First-principles data

Task: estimate the HSE06 result for 1T-MnSe$_2$ ((0001) plane strained biaxially by +2.25%).
Answer: magnetic moment per atom 1.0 μB/atom
In the lab, MnSe2 (P-3m1) shows a saturation moment per atom of 1.3 μB (monolayer, film, approximate, MBE-grown on GaSe-seeded GaAs).

Task: estimate the r²SCAN result for HfCu$_6$Ga (#123) (in the unit cell of HfRh$_6$Ga).
Answer: mean nearest-neighbour distance 2.686 Å and average distance from the Cu site to its 12 nearest neighbors 2.733 Å

Q: What does PBEsol+DMFT give for V$_2$Rh$_3$ (#71) (under 16 GPa)?
A: The largest lasting magnetic moment of any d shell in the paramagnetic regime is 0.278 μ_B, the largest instantaneous d-electron local moment is 1.861 μ_B and the quasi-particle mass in units of the bare band mass is 1.263.

Task: estimate the r²SCAN result for LuAuF6 (R-3) (on the lattice of YAuF6) (remark: doubtful: it relaxed to a cell whose proportions differ from the given one's by over 8%; without LO-TO splitting).
Answer: maximum zone-center phonon frequency (no LO-TO splitting) 537 cm-1

Q: What does r²SCAN give for W6B3C (Amm2)?
A: The density of electronic states g(E) within roughly 0.2 eV on either side of the Fermi level is 0.474 states/eV per atom.

Task: estimate the PET-OMat-S (machine-learned potential) result for SrLiIn$_4$Pd$_2$ (#71).
Answer: bulk elastic modulus 53 GPa

Task: estimate the HISS result for TiMoGeC3 (P3m1) (-0.8% biaxial strain in the (0001) plane).
Answer: volume per atom 12 A^3/atom

Task: estimate the HSE06 result for InSnAs (F-43m).
Answer: lowest optical-branch frequency at the BZ center (negative for an imaginary mode) 31.84 cm-1

Q: What does HSE12 give for Y$_2$Ga$_2$Se (#166)?
A: The density of electronic states g(E) within roughly 0.2 eV on either side of the Fermi level is 0.162 states/eV per atom.

Task: estimate the r2SCAN+D3(BJ) result for GaBNAs (#187) ((0001) plane strained biaxially by -0.5%).
Answer: volume per atom 16 A^3/atom

Q: What does HSE06 give for Sr$_2$TiNbO$_6$ (#87)?
A: The density of electronic states g(E) within roughly 0.2 eV on either side of the Fermi level is 0.191 states/eV per atom.

Q: What does PBEsol give for Co2AlRu3Cu2 (I4mm)?
A: The volume per atom is 12 A^3/atom.

Q: What does r²SCAN give for GeS$_2$ (#122)?
A: The calculated smallest valence-to-conduction band gap at the same k-point is 3.149 eV.

Q: What does r²SCAN give for Hf$_2$WPd (#123)?
A: The density of electronic states g(E) within roughly 0.2 eV on either side of the Fermi level is 0.632 states/eV per atom and the Fermi velocity averaged over the Fermi surface is 4.762 10⁵ m/s.

Task: estimate the GFN1-xTB (tight binding) result for ordered Ga$_{0.6}$In$_{0.4}$As$_{0.8}$Sb$_{0.2}$ (#8).
Answer: volume per atom 26 A^3/atom

Task: estimate the HSE06 result for Nb$_4$CuGa (#97).
Answer: volume per atom 16 A^3/atom

Task: estimate the PET-OMat-S (machine-learned potential) result for ordered PbSnS$_{0.5}$Se$_{1.5}$ (#25) (-1.5% strain applied along the [010] axis).
Answer: volume per atom 28 A^3/atom

Task: estimate the r²SCAN result for Cs$_3$AgO$_2$ (#72).
Answer: formation energy per atom -1.0 eV/atom

Task: estimate the GW (G0W0@HSE06) result for tetragonal perovskite PbTiO$_3$ ((110) plane strained biaxially by +2%).
Answer: calculated smallest valence-to-conduction band gap at the same k-point 4.323 eV

Task: estimate the PET-OMat-S (machine-learned potential) result for MgTl$_2$SiS$_4$ (#121) (remark: without LO-TO splitting).
Answer: maximum zone-center phonon frequency (no LO-TO splitting) 490 cm-1

Q: What does SevenNet-0 (machine-learned potential) give for Sr$_2$Ge (#225)?
A: The lowest optical-branch frequency at the BZ center (negative for an imaginary mode) is 92.49 cm-1.

Task: estimate the LDA result for ordered Zr$_{0.5}$Hf$_{0.5}$S$_{1.5}$Te$_{0.5}$ (#156).
Answer: volume per atom 23 A^3/atom

Q: What does PBEsol give for ordered Ga$_{0.75}$Al$_{0.25}$As$_{0.75}$Sb$_{0.25}$ (#38) (remark: doubtful: the gap is so narrow that the bands may be inverted)?
A: The harmonic average of the effective mass of holes over crystal directions is 0.067 mₑ.

Task: estimate the HISS result for B1 ZrN (remark: without LO-TO splitting).
Answer: maximum zone-center phonon frequency (no LO-TO splitting) 522 cm-1

Q: What does r²SCAN give for In$_4$NPAs$_2$ (#160) (-2% strain applied along the [1$\bar{1}$00] axis)?
A: The density of electronic states g(E) within roughly 0.2 eV on either side of the Fermi level is 0.077 states/eV per atom, the E(ε) − E(0) is 2.197 meV per atom and the σ (uniaxial, tension positive) is -1.470 GPa.

Q: What does PBEsol give for Ru2AgCu3 (Amm2) (at 6 GPa)?
A: The volume per atom is 13 A^3/atom.

Q: What does HSE06 give for Ti6Cd2Cu (Fmmm) (+0.75% uniaxial strain along [010])?
A: The density of electronic states g(E) within roughly 0.2 eV on either side of the Fermi level is 0.352 states/eV per atom.

Q: What does PET-OMat-S (machine-learned potential) give for Co$_3$AlNi$_2$ (#156)?
A: The formation energy per atom is -0.1 eV/atom.

Task: estimate the r²SCAN result for HfTiNbPd (#99).
Answer: a 3.269 Å, lattice parameter c 6.603 Å, density ρ 10.02 g cm⁻³ and mean nearest-neighbour distance 2.810 Å

Task: estimate the PET-MAD-S 1.6+D3(BJ) (machine-learned potential) result for AgZn$_2$AlS$_4$ (#121).
Answer: formation energy per atom -1.0 eV/atom

Task: estimate the r²SCAN result for Hf3GaN2 (Immm).
Answer: density of electronic states g(E) within roughly 0.2 eV on either side of the Fermi level 0.267 states/eV per atom

Task: estimate the HSE03 result for Sc$_3$Pd$_2$Ni (#123).
Answer: lowest optical-branch frequency at the BZ center (negative for an imaginary mode) 75.39 cm-1